SiO2/4H-SiC stack with (0001) and (000-1) interfaces (model 3), Si atom (bonded to 1 H at 1.81 Å and 3 C at 1.84 to 1.86 Å; bonded to the added H; 5.9 Å into the 4H-SiC from the interface at the Si face (0001) of 4H-SiC) at interstitial H (charge +1; 4.5 Å into the 4H-SiC from the interface at the Si face (0001) of 4H-SiC) in a stack by r²SCAN ΔSCF on HSE06 geometries (remark: atoms' shifts narrowly missed their lab check; one small model of the interface; the frozen core made Si's shifts 12% too large in test molecules) -> EB(Si 2p) − ⟨EB⟩(Si 2p inside defect-free 4H-SiC) 1.04 eV
gaseous B(NH2)(NHtBu)2, name: aminobis(tert-butylamino)borane by binary-encounter-Bethe (BEB) theory on Hartree-Fock orbitals with an ωB97M-V threshold (remark: not checked against measurements) -> total electron ionization cross section at 50 eV 27.6 Å², total electron ionization cross section at 70 eV 29.6 Å², total electron ionization cross section at 100 eV 29.0 Å², total electron ionization cross section at 200 eV 23.2 Å², total electron ionization cross section at 500 eV 13.7 Å², total electron ionization cross section at 1000 eV 8.30 Å²
beta-gallium sesquioxide (C2/m), magnesium on the gallium site neighboring germanium on the gallium site, charge +1, spin 1/2, on the Ga site with 4 O at a mean 1.84 Å and the Ga site with 6 O at a mean 2.00 Å, about C1 symmetry, nucleus: Ga with 4 O at 1.82 to 1.91 Å, 3.25 Å from the atom with the most spin by PBEsol on HSE06 geometries (remark: the isotropic part lacks core polarization) -> Fermi contact term for ⁶⁹Ga -34.0 MHz, dipolar hyperfine coupling T(⁶⁹Ga) (A∥ = A_iso + 2T) 0.83 MHz
breaking of the In-O bond in a cluster model of In2O3, In(OH)2(H2O)-OIn(OH)2(H2O), on reaction with F⁻ in the aqueous phase, 3 further explicit waters, etchant at 1 mol/L, a path on which the metal first binds the new group by ωB97M-V/C-PCM//B3LYP-D4 (remark: this method missed its lab check; the change with temperature is unreliable; the metal has fewer neighbors than in many solids, so may react far more easily than its film; the metal may hold too few waters; ωB97M-V's barriers on metals are below measured ones; forms with a further bridge, which can be much lower, were left out) -> log10(k_Eyring/s⁻¹) per bond at 80 °C with 1 mol/L etchant 7.1
gallium zinc oxide (amorphous, 1 Ga per 5 Zn), Zn atom (bonded to 4 O; 3.18 Å from the defect) at interstitial H (charge -1; as H on metal; nearest metals Zn at 1.6 Å, Zn at 1.7 Å, Zn at 2.8 Å, Zn at 3.1 Å and Zn at 3.2 Å) by HSE06 on r²SCAN geometries (remark: such values missed their lab check; a learned potential made the glass; usually not the lowest form at this charge; includes a lasting rearrangement of the glass) -> ⁶⁷Zn NMR quadrupolar coupling parameter C_Q -21.1 MHz
C in place of Si at the coincidence-lattice heterointerface of C54 TiSi2(001) and Ru(0001), one solute atom per 0.79 nm², matched at 1:3 surface cells, rotated by 29.9°, Ru strained by 2% and 1.4%, with a the shortest axis and c the longest by RPBE (remark: not checked against measurements; an idealized interface, with no sites tried inside the Ru; the solute relaxes over 1 Å off that site) -> segregation energy from its most stable form, off the lattice sites beside an empty Si site, in bulk TiSi2 (negative if bound) (most stable site) -0.58 eV
Ag in place of one Ru atom 0.3 Å below the Ru(10-11) surface by rev-vdW-DF2 (remark: this method missed its lab check on pure metals) -> substitution energy E_sub (Ag on the Ru site, elemental solid reference states) 0.26 eV, impurity segregation energy, E(this site) − E(same site type 4.4 Å deep) -1.50 eV
clean (100) facet of the cubic polymorph of TaN (distorted structure), C atom (bonded to F and 2 C) of intact adsorbed hexafluorobutadiene, coverage 0.65 per nm² by PBEsol ΔSCF on r²SCAN+rVV10 geometries (remark: its lab check passed, but had no case like this; the thin slab distorts; the surface is metastable, as it has a lower form; the slab is probably too thin, so it may be 0.4 eV off; at best metastable, as a reacted form is lower) -> EB(C 1s) (EF = 0, calibrated to one experimental line) 286.87 eV
clean Ir(111), band of the symmetric Mo-F stretch of F bonded to Mo (one mode per cell) at the reacting site after the step MoF6 → MoF5* + F*, 1.0 nm² cell by DFT-PBEsol (remark: such values missed their lab check in r2SCAN+rVV10; the product may have lower forms) -> harmonic frequency 659 cm⁻¹
amorphous indium gallium zinc oxide with an atomic ratio of In:Ga:Zn = 3:1:1, In atom (bonded to 5 O; to 6 O without the defect; 2.61 Å from the defect) at an O vacancy (charge 0; the missing O was bonded to 4 In; nearest metals In at 1.9 Å, In at 2.3 Å, In at 2.6 Å, In at 2.6 Å and In at 2.8 Å) by DFT (r2SCAN) (remark: such values missed their lab check, which had only other elements; a learned potential made the glass; it may ionize in a larger cell) -> ¹¹⁵In NQCC (C_Q) 181 MHz, quadrupolar asymmetry parameter ηQ 0.75
polar Pca2_1 Hf0.5Zr0.5O2(001) slab between the Ti faces of two TiN(111) electrodes shorted together, 8 cation planes thick, ordered alloy, rock-salt TiN strained to fit the film, abrupt single-domain model, polarization counted from cubic fluorite, with V in place of all the outermost cations and 1/2 O added for each outermost cation at its top interface, polarized away from the top interface by LDA on r²SCAN+rVV10 geometries (remark: not checked against measurements; some inner layers became distorted; sensitive to spin) -> E⊥ in the film (normal to the film plane, negative if opposing P) -8.4 MV/cm
amorphous La2Si2O7 network, one He atom, at one cell's bottleneck, in a ring of 2 La, 2 Si and 4 O atoms, centred 1.91 Å from the nearest atom of the undisturbed glass, closest contact He to O 2.24 Å by rev-vdW-DF2 on r²SCAN+rVV10 geometries (remark: not checked against measurements; a learned potential made the glass) -> permeation barrier (highest point on the lowest-barrier path through the glass, relative to the free gas) 1.01 eV, percolation barrier for diffusion through the glass, measured from the deepest site 0.92 eV
indium zinc oxide (amorphous, 1 In per 3 Zn), O atom (bonded to 3 In and 1 Zn; 3.23 Å from the defect) at an O vacancy holding one H (charge +1; as H on metal; the missing O was bonded to 1 In and 3 Zn; nearest metals Zn at 1.8 Å, Zn at 2.0 Å, In at 2.4 Å, Zn at 2.5 Å and Zn at 3.0 Å) by HSE06 on r²SCAN geometries (remark: such values missed their lab check; a learned potential made the glass; the sign means little, as η is near 1) -> ¹⁷O C_Q -1.94 MHz
atomic Ir adsorbed on Si-terminated IrSi(011) (axes b < a < c) precovered with 15.3 Si per nm², 1.57 nm² cell by optB88-vdW//rev-vdW-DF2 (remark: the same calculation in rev-vdW-DF2 missed its lab check on clean surfaces; the surface itself rearranges; an adsorbed state may be short-lived; the layer is metastable) -> formation energy against Ir(s) -1.09 eV, ΔΔE_ads vs. clean surface (positive = weaker binding) -2.19 eV
amorphous TeO2 network, reaction Te-O + NH3 → Te-NH2 + H-O of one molecule with one Te-O bond, at one 2.12 Å bond picked for a low product, with the attacked Te bonded to 4 O, and the leaving O to 2 Te at an angle of 141° to the bond by r²SCAN+rVV10 (remark: not checked against measurements; a learned potential made the glass; other bonds change too) -> pre-reaction complex (PRC) formation energy from the free gas molecule and the empty glass host 1.17 eV
CH4 adsorbed on hydroxylated MgO(111), with 13.1 bridging OH per nm², coverage 1.09 per nm², intact by RPBE-D3//r²SCAN+rVV10 (remark: not checked against measurements) -> adsorption energy, negative when adsorption is favourable -0.18 eV
hexagonal cadmium monosulfide, bismuth on the cadmium site by DD-RSH-CAM (remark: a charge may not be stable) -> ZPL (e⁻ capture at q = +2) 2.53 eV, Franck–Condon relaxation energy on electron trapping by the +2 charge state 0.38 eV, mean phonon energy Eph for capture of an electron by the +2 charge state 36 meV, lower bound on the Huang–Rhys factor S for electron capture in charge state +2 10.4, classical barrier for nonradiative electron capture in the +2 charge state 3.04 eV, PL band maximum ħω_max for radiative capture of a CBM electron in charge state +2 2.15 eV
Si–Ge bond cleavage in Si(SiH3)2(OH)-GeH3 (a cluster model of SiGe) by OH⁻ in aqueous solution, 3 further explicit waters, etchant at 1 mol/L, associative path by ωB97M-V/SMD//B3LYP-D4 (remark: this method missed its lab check; ωB97M-V's barriers for Ge and SiGe are far above those from measured etch rates) -> ΔE‡_elec(gas) contribution to ΔG‡ (25 °C) 69.2 kJ/mol, continuum solvation term of the activation Gibbs energy ΔG‡ at 25 °C -19.0 kJ/mol, zero-point energy contribution to the Gibbs free energy of activation at 25 °C -9.8 kJ/mol, thermal enthalpy term ΔH‡_therm of the Gibbs energy of activation at 25 °C -4.2 kJ/mol, −TΔ‡S (25 °C) 12.3 kJ/mol
Al in place of Zr at the 180° domain wall on (100) in polar orthorhombic (Pca21) ZrO2, with the tetragonal pattern kept and the polar layers in register, charge -1, defect at (0, 0, 0) of the non-polar parent's cell, one defect per 51 Å² of wall by r²SCAN+rVV10 -> shortest Al bond length at the most stable site at the domain wall 1.83 angstrom, net Bader charge of Al at its preferred position at the wall 2.59 e, shortest bond length of Al in the energetically favored domain 1.89 angstrom, AIM charge of Al (Bader partitioning) in the domain of lowest energy 2.59 e
Cl–Ge(100)(2×1) with one Ge–Cl bond per dimer atom, N atom (in C8H24HfN4; bonded to 2 C and Hf; one of 3 alike) of reacted Hf(NMe2)4 (turned into C8H24ClHfN4 (with Cl from the slab, on Ge)), coverage 0.78 per nm² by r²SCAN ΔSCF on r²SCAN+rVV10 geometries (remark: not checked against measurements; other products may be lower) -> N 1s ΔBE (ref.: N bound to 2 C and 1 Hf in gaseous Hf[N(CH3)2]4) -0.22 eV, initial-state component of the N 1s XPS chemical shift with respect to N bonded to 2 C and Hf in gaseous tetrakis(dimethylamido)hafnium 0.99 eV, screening component of ΔEB(N 1s) vs. N bound to 2 C and Hf in TDMAH vapor -1.21 eV
amorphous In-Ga-Zn oxide (In:Ga:Zn = 1:2:1), O atom (neighbours Ga at 1.83 Å (which has 4 O), Ga at 1.85 Å (5 O), Zn at 1.97 Å (4 O), Ga at 2.31 Å (4 O); 3.03 Å from the defect) at an O vacancy (charge 0; the missing O was bonded to 1 In and 2 Ga; nearest metals Ga at 1.5 Å, Ga at 1.6 Å, In at 2.3 Å, Zn at 2.9 Å and Zn at 2.9 Å) by r²SCAN with a full core hole (remark: such values missed their lab check; a learned potential made the glass) -> defect-induced shift of the same atom's O K-edge onset -0.34 eV, O K-edge NEXAFS centroid shift referenced to the same atom without the defect 0.10 eV
the reaction MoO2Br2* → MoO2Br* + Br* on Si-terminated Mo3Si(110) precovered with 7.4 CH3 per nm², 1.35 nm² cell by harmonic transition-state theory on RPBE//rev-vdW-DF2 (remark: the surface itself rearranges; the layer rearranges into a higher form than its reference, and a lower one may exist; the layer has a lower arrangement that the search missed; may be too fast, as any rise to the separated fragments isn't counted; the reactant is unbound in this method, so this means little) -> log10 of the rate constant of the forward reaction in s⁻¹ at 200 °C 3.9, log10 of the rate constant of the forward reaction in s⁻¹ at 300 °C 5.4, log10 of the rate constant of the forward reaction in s⁻¹ at 400 °C 6.4
gaseous Pt(CO)2(PMe3), name: dicarbonyl(trimethylphosphine)platinum by ωB97M-V//ωB97X-D3(BJ) -> C 2p character of the excess-electron orbital in the relaxed anion 53 %, O 2p character of the excess-electron orbital in the relaxed anion 18 %, P 3p character of the excess-electron orbital in the relaxed anion 7 %, proportion of the added electron's orbital lying outside the occupied shells of the free atoms at the optimized anion geometry 19 %, rms radius of the anion orbital holding the extra electron after geometry relaxation 2.6 angstrom
monoclinic hafnium(IV) oxide, tungsten on the hafnium site neighboring scandium on the hafnium site, charge +2, spin 1/2, about C1 symmetry, nucleus: O with 2 Hf at 2.14 to 2.25 Å and 1 Sc at 2.18 Å, with the most spin by hybrid DFT (HSE06) -> Fermi contact hyperfine coupling a_iso of ¹⁷O -44.8 MHz, anisotropic part b of the ¹⁷O hyperfine interaction (A∥ = a_iso + 2b) -124 MHz, ¹⁷O nuclear quadrupole coupling e²Qq/h -14.8 MHz, electric field gradient asymmetry parameter 0.09, N↑ − N↓ in the atom's Voronoi cell 0.844 electrons, net s-electron spin within the atom's projector augmented-wave sphere 0.012 electrons
amorphous indium gallium zinc oxide with an atomic ratio of In:Ga:Zn = 2:1:3, O atom (bonded to 1 In and 2 Zn; to 2 In and 2 Zn without the defect; 2.70 Å from the defect) at an O vacancy (charge 0; the missing O was bonded to 3 In and 1 Zn; nearest metals In at 2.2 Å, In at 2.3 Å, Zn at 2.4 Å, Zn at 3.2 Å and Zn at 3.2 Å) by DFT (r2SCAN) (remark: such values missed their lab check; a learned potential made the glass; it may ionize in a larger cell; includes a lasting rearrangement of the glass; the sign means little, as η is near 1) -> ¹⁷O C_Q 3.92 MHz, quadrupolar asymmetry parameter ηQ 0.96
reaction ScBr3* + Si* → ScBr2* + SiBr* on Sc/Si-terminated ScSi(010) (axes c < a < b) by rev-vdW-DF2 -> Sc–Br distance in the transition state, breaking bond 3.93 angstrom, forming Br-Si bond distance at the TS 2.83 angstrom, TS imaginary mode frequency with a frozen slab (absolute value) 25 cm⁻¹, net adsorbate charge at the transition state from Bader analysis -1.35 e, zero-point vibrational energy correction to the forward reaction barrier -0.02 eV
(10-10) surface of GaN, capped with one OH per top-layer Ga and one H per top-layer N, in which 1.0 OH per nm² have been replaced by Br, reaction OH(surface) + HBr(g) → Br(surface) + H2O(g), 0.99 nm² cell by HSE06//r²SCAN+rVV10 (remark: not checked against measurements) -> mean differential reaction energy over the range from zero to this coverage -0.64 eV
gallium zinc oxide (amorphous, 2 Ga per 1 Zn), Ga atom (bonded to 5 O; 2.48 Å from the defect) at an O vacancy holding two H (charge +2; as one H on metal and a hydroxyl; the missing O was bonded to 2 Ga and 1 Zn; nearest metals Zn at 1.7 Å, Ga at 1.8 Å, Ga at 3.1 Å, Ga at 3.3 Å and Ga at 3.3 Å) by DFT (r2SCAN) (remark: not checked against measurements; a learned potential made the glass; includes a lasting rearrangement of the glass; without the cell's charged background, about 0.2 eV higher per unit of positive charge; with the core hole its sign may differ) -> Ga 1s binding energy shift in the initial-state approximation, relative to the Ga mean in the pristine film 0.91 eV, initial-state Ga 1s core-level binding energy shift relative to the same atom in the defect-free structure 0.46 eV
subsurface interstitial C under the Ni-terminated δ-Ni2Si(100) surface, axes b < a < c, 1.9 C atoms/nm², most stable site up to 2.15 Å deep by r²SCAN+rVV10 on rescaled rev-vdW-DF2 geometries (remark: the same calculation in rev-vdW-DF2 missed its lab check on pure metals) -> E − E(C on surface) 0.45 eV
β-trisilicon tetranitride (P63/m), silicon antisite on the nitrogen site neighboring magnesium on the silicon site, on the N site with 3 Si neighbours at a mean 1.74 Å, net spin 0 μB at charge -1 and 1 μB at charge -2, in a metastable form at charge -1 by DD-r²SCAN (remark: such values missed their lab check) -> emission FWHM at 0 K for electron capture in charge state -1 0.62 eV, emission FWHM at 0 K for hole capture in charge state -2 0.47 eV
zirconium(IV) oxide (ZrO2) (P21/c), baddeleyite structure, axes a < b < c, β = 99°, in tension along [010], other stresses relaxed by RPBE -> true tensile stress at 6.9% strain 13.5 GPa
bare hexagonal La2O3(0001), etch step HCl(g) → Cl (on 2 La) + H (on 1 O), with the surface's La-O formed (HCl splitting its H-Cl bond, starting over La and O), 1.20 nm² cell by r²SCAN+rVV10 -> highest occupied level of the slab relative to the vacuum level before reaction -5.80 eV, lowest unoccupied level of the slab relative to the vacuum level before reaction -1.34 eV, out-of-plane dipole change per cell with the reaction products still adsorbed (relative to the surface before reaction, positive outwards) -0.29 e Å